Computed values

compound; symmetry; system; method; remark; energy of substitution [eV]
zirconium tungsten aluminum carbide ZrWAlC; P-6m2; Nb atom occupying a Zr lattice site (Nb_Zr), 1 out of 8; PET-OMAD-S (machine-learned potential); -; 0.31
Zr2CN; R-3m; Cl substituting for C, 1 in 8; PBE; doubtful: it includes the strain energy of another functional's geometry; 0.92
cadmium monoxide; Fm-3m; Cl atom occupying an O lattice site (Cl_O), 1 out of 16; PBE+D3(BJ); doubtful: it includes the strain energy of another functional's geometry; 1.35
Nb1 S2 Se2 Ta1; P-6m2; Sb atom occupying a Nb lattice site (Sb_Nb), 1 out of 4; rev-vdW-DF2; doubtful: it includes the strain energy of another functional's geometry; 4.21
Bi3 Sb3 Se4 Te5; P1; As atom occupying a Se lattice site (As_Se) (next to 3 Bi), 1 out of 8; PBE+D3; doubtful: it includes the strain energy of another functional's geometry; 1.07
C15 HfW₂; Fd-3m; Re atom occupying a W lattice site (Re_W), 1 out of 16; PBE; -; -0.54
tantalum tungsten silicide TaW₃Si₈; Fmmm; Ga atom occupying a Si lattice site (Ga_Si) (next to 5 Si and 5 W), 1 out of 16; r2SCAN; -; 0.64
ordered Hf₀.₅Ti₀.₅N; P4/mmm; C atom occupying a N lattice site (C_N) (next to 2 Hf and 4 Ti), 1 out of 16; PBE; doubtful: it includes the strain energy of another functional's geometry; 1.37